First-principles data

When ScNiAl2 in Cmcm is calculated with r²SCAN, the E$_{form}$ is -0.7 eV/atom.
When TaWN$_{2}$ in Cmc2$_{1}$ is calculated with DFT-LDA, the theoretical energy gap is 0.0 eV.